Computed values

Calculations on a (110)-oriented surface of MgPtPdGe (F-43m) (8.8 Å thick layer) with r2SCAN+rVV10 (remark: doubtful: it includes the strain energy of another functional's geometry) yield a surface energy γ of 1.05 J/m^2.
With rMS-RPBEl, we obtain for a (010)-oriented surface of Ag2SnSSe2 (Cmc21) (3.6 Å thick layer) (remark: doubtful: it includes the strain energy of another functional's geometry) a surface energy γ of 0.12 J/m^2.
With rev-vdW-DF2, we obtain for the (010) surface of SrCa2In2Ge (Cmcm) (11.7 Å film) (remark: doubtful: it includes the strain energy of another functional's geometry) a surface energy γ of 0.51 J/m^2.
Calculations on the (110) surface of Au5In (P2/m) (8.5 Å film) with WC (remark: doubtful: it includes the strain energy of another functional's geometry) yield a surface energy γ of 1.32 J/m^2.
With MACE-MPA-0 (machine-learned potential), we obtain for a (100)-oriented surface of ordered Sc0.2In0.8N (I4/m) (14.6 Å thick layer) a surface energy γ of 1.00 J/m^2.
With WC, we obtain for a (11-20)-oriented surface of B8 aluminum monophosphide (7.2 Å thick layer) (remark: doubtful: it includes the strain energy of another functional's geometry) a surface energy γ of 0.89 J/m^2.
Calculations on the (10-10) surface of CaAg2Ga (R-3m) (7.8 Å film) with DFT-HSE06 (remark: doubtful: it includes the strain energy of another functional's geometry) yield a surface energy γ of 0.76 J/m^2.
With mBEEF, we obtain for a (010)-oriented surface of ZrMoSi (Pnma) (3.5 Å thick layer) (remark: doubtful: it includes the strain energy of another functional's geometry) a surface energy γ of 2.29 J/m^2.
With DFT (LDA), we obtain for a (010)-oriented surface of disodium peroxide (Immm) (14.5 Å thick layer) (remark: doubtful: it includes the strain energy of another functional's geometry) a surface energy γ of 0.59 J/m^2.
Calculations on a (110)-oriented surface of Ca3Ag2Zn (P4/mmm) (10.2 Å thick layer) with DFT (LDA) (remark: doubtful: it includes the strain energy of another functional's geometry) yield a surface energy γ of 0.74 J/m^2.
With DFT-r2SCAN, we obtain for a (100)-oriented surface of Ti2Ni2CuAl5 (P4/mbm) (4.3 Å thick layer) a surface energy γ of 2.06 J/m^2.
Calculations on a (001)-oriented surface of ZrPtGa2 (Pnma) (14.8 Å thick layer) with DFT-PBEsol yield a surface energy γ of 2.00 J/m^2.
Calculations on a (11-20)-oriented surface of HfPd2P2 (P-3m1) (5.8 Å thick layer) with DFT-r2SCAN yield a surface energy γ of 1.25 J/m^2.
Calculations on a (0001)-oriented surface of NbRu3 (P63/mmc) (4.3 Å thick layer) with rMS-RPBEl (remark: doubtful: it includes the strain energy of another functional's geometry) yield a surface energy γ of 2.33 J/m^2.
With DFT-PBEsol, we obtain for the (100) surface of Pt8Ga (I4/mmm) (8.3 Å film) a surface energy γ of 2.36 J/m^2.
With BLYP, we obtain for a (11-20)-oriented surface of KNCO (R3m) (8.3 Å thick layer) a surface energy γ of 0.19 J/m^2.
Calculations on a (110)-oriented surface of MgSc2Ni (P4/mmm) (4.5 Å thick layer) with DFT-HSE06 (remark: doubtful: it includes the strain energy of another functional's geometry) yield a surface energy γ of 1.13 J/m^2.
With MACE-MPA-0 (machine-learned potential), we obtain for a (110)-oriented surface of RuRh2Pd (P4/mmm) (7.6 Å thick layer) a surface energy γ of 2.22 J/m^2.
With SCAN+rVV10, we obtain for a (010)-oriented surface of Ba5SnS6 (C2/m) (6.6 Å thick layer) (remark: doubtful: it includes the strain energy of another functional's geometry) a surface energy γ of 0.85 J/m^2.
With DFT-HSE06, we obtain for a (010)-oriented surface of Ga3NAsSb (Cm) (3.8 Å thick layer) (remark: doubtful: it includes the strain energy of another functional's geometry) a surface energy γ of 0.29 J/m^2.
With rSCAN, we obtain for the (11-20) surface of CuH (P63mc) (8.5 Å film) (remark: doubtful: it includes the strain energy of another functional's geometry) a surface energy γ of 0.51 J/m^2.
With DFT-HSE06, we obtain for a (010)-oriented surface of K2AgAuS2 (C2/m) (9.5 Å thick layer) a surface energy γ of 0.17 J/m^2.
With DFT-HSE06, we obtain for a (11-20)-oriented surface of Cd5SSe3Te (R3m) (6.5 Å thick layer) a surface energy γ of 0.31 J/m^2.
Calculations on the (101) surface of Pt2AgZn2 (P4/mbm) (10.5 Å film) with DFT-PBEsol yield a surface energy γ of 1.71 J/m^2.